Computed values

Formula, Space group, Case, Method, Result
cubic InZrCu4, No. 216, -, HSE06, density of states within about 0.2 eV of the Fermi energy 0.496 states/eV per atom
tetragonal Ag2CuAl, No. 99, -, HISS, density of states within about 0.2 eV of the Fermi energy 0.183 states/eV per atom; average electron speed at the Fermi level 12.72 10⁵ m/s
hexagonal FeB, No. 187, "(11-20) biaxial strain, ε∥ = +2.25%, ε⊥ = 0", HSE06, density of states within about 0.2 eV of the Fermi energy 0.284 states/eV per atom; average electron speed at the Fermi level 5.509 10⁵ m/s; ΔE vs. the undeformed cell 19.73 meV per atom; mean biaxial stress (tension positive) 17.07 GPa
cubic HfAl7, No. 225, -, r²SCAN+SOC, density of states within about 0.2 eV of the Fermi energy 0.506 states/eV per atom
YMgAl, Imma, on the lattice of CaMgAl, PBEsol, density of states within about 0.2 eV of the Fermi energy 0.881 states/eV per atom; direction-averaged ωp 3.897 eV; ⟨ρλ⟩ (orientational average) 14.33 10⁻¹⁶ Ω m²
tetragonal MgTiCu4In2, No. 123, -, OFR2, density of states within about 0.2 eV of the Fermi energy 0.338 states/eV per atom
tetragonal LuRuIn5, No. 123, -, SCAN, density of states within about 0.2 eV of the Fermi energy 0.370 states/eV per atom
orthorhombic BaPdAs2, No. 63, -, LDA, density of states within about 0.2 eV of the Fermi energy 0.363 states/eV per atom
tetragonal Mg3IrAu2, No. 123, -, PBEsol, density of states within about 0.2 eV of the Fermi energy 0.283 states/eV per atom
Ta2V3Mn, R-3m, -, SOGGA, density of states within about 0.2 eV of the Fermi energy 0.455 states/eV per atom
rhombohedral Ta2InC, No. 160, -, LDA, density of states within about 0.2 eV of the Fermi energy 0.377 states/eV per atom; average electron speed at the Fermi level 5.110 10⁵ m/s
V2Pt, Fmmm, -, HISS, density of states within about 0.2 eV of the Fermi energy 0.709 states/eV per atom; average electron speed at the Fermi level 4.793 10⁵ m/s